Calculated properties

compound & system & method & remark & electron kinetic energy at the ionisation cross-section peak (E$_{peak}$) [eV] \\
\hline
gaseous GeH(OH)3 & name: trihydroxygermane & binary-encounter-Bethe (BEB) theory on G0W0 levels//ωB97X-D3(BJ) & not checked against measurements & 87 \\
gaseous NEtMe & name: ethylmethylaminyl radical & binary-encounter-Bethe (BEB) theory on G0W0 levels//ωB97X-D3(BJ) & not checked against measurements & 76 \\
gaseous APTES & name: (3-aminopropyl)triethoxysilane & binary-encounter-Bethe (BEB) theory on G0W0 levels//ωB97X-D3(BJ) & not checked against measurements & 77 \\
gaseous SiMe2(NH2)2 & name: diaminodimethylsilane & binary-encounter-Bethe (BEB) theory on G0W0 levels//ωB97X-D3(BJ) & not checked against measurements & 72 \\
gaseous SnMe3(OSiMe3) & name: trimethyl(trimethylsiloxo)tin & binary-encounter-Bethe (BEB) theory on G0W0 levels//ωB97X-D3(BJ) & not checked against measurements & 70 \\
gaseous SbMe2(tBu) & name: (tert-butyl)dimethylantimony & binary-encounter-Bethe (BEB) theory on Hartree-Fock orbitals with an ωB97M-V threshold & not checked against measurements & 69 \\
gaseous GaO2 & name: gallium dioxide & binary-encounter-Bethe (BEB) theory on G0W0 levels//ωB97X-D3(BJ) & not checked against measurements & 94 \\
gaseous CH & name: methylidyne & binary-encounter-Bethe (BEB) theory on G0W0 levels//ωB97X-D3(BJ) & not checked against measurements & 70 \\